Calculated properties

At the DFT (r2SCAN) level, GdAg24InAl6F48 (No. 1) shows an atomic volume of 13 Å^3/atom.

At the DFT (r2SCAN) level, AlZr4N3 (No. 194) shows an atomic volume of 14 Å^3/atom.